Computed values

PdNiPt8La2 (P-6m2) was studied in DFT (r2SCAN), where its volume per atom equals 18.2 Å³/atom.
PdPtMg4Ge2 (P-6m2) was studied in hybrid DFT (HSE06), where its density of states within about 0.2 eV of the Fermi energy equals 0.194 states/eV per atom.
Within MS0, SnPbSe2 (100) (P4/nmm) (6.5 Å thick) (remark: doubtful: it includes the strain energy of another functional's geometry) is found to have a γ_surf of 0.41 J m-2.
Within hybrid DFT (HSE06), a (100) slab of Zn3Pt (~8 Å thick, outermost Pt replaced by Ni) (remark: doubtful) is found to have a density of states within about 0.2 eV of the Fermi energy of 0.251 states/eV per atom.
Within HISS+SOC, HgCdMg2Se4 (010) (Cm) (6.4 Å thick) is found to have a calculated E_g (direct) of 2.949 eV.
Within sX-LDA, SiBiTe3 (R-3) is found to have a CBM effective mass of 0.14 m_0.
ZnIr6Ti5 (001) (Immm) (18.5 Å thick) was studied in r2SCAN+D3(BJ)-ATM, where its vacuum work function equals 4.62 eV.
Within hybrid DFT (HSE06), FeYSi (P4/nmm) is found to have a density of states within about 0.4 eV of the Fermi energy of 0.497 states/eV per atom.
TlGeSbBr6 (11-20) (P312) (3.6 Å thick) was studied in hybrid DFT (HSE06), where its VBM depth below vacuum equals 6.90 eV.
Within DFT (r2SCAN), RuTiBa2O6 (I4/mmm) is found to have a unit-cell parameter a of 5.652 Å and a c-axis lattice parameter of 7.997 Å.
Within hybrid DFT (HSE06), the neutral Va_Cu defect in Ga2CuSc2 (P4/mbm) (30-atom supercell) is found to have a density of states within about 0.4 eV of the Fermi energy of 0.483 states/eV per atom.
Within DFT (r2SCAN), Ni substituting for Mn in TiMo2Mn (F-43m) (1 in 8) is found to have a unit-cell parameter a of 6.118 Å, an average distance from the dopant site to its 8 nearest neighbors of 2.682 Å and a per-atom volume change ΔV/V_0 of 0.024 %.
Within HISS, Al2ZnNi3 (110) (P4/mmm) (8.1 Å thick) is found to have a calculated bandgap energy of 0.00 eV.
Within DFT (r2SCAN), Bi3Au3Ba (0001) (P63/m) (7.2 Å thick) is found to have a VBM depth below vacuum of 3.87 eV.
Tl2YNaCl6 (R-3) was studied in DFT (PBEsol), where its Debye temperature derived from elastic moduli equals 127.3 K.
Within PET-OMAD-S (machine-learned potential), Au2MgCa (R-3m) is found to have a single-crystal elastic constant C44 of 24.71 GPa, a Poisson's ratio (Hill) of 0.280, a polycrystalline longitudinal sound velocity of 2.900 km s⁻¹, an isotropic aggregate V_S of 1.604 km s⁻¹ and a Debye temperature derived from elastic moduli of 192.2 K.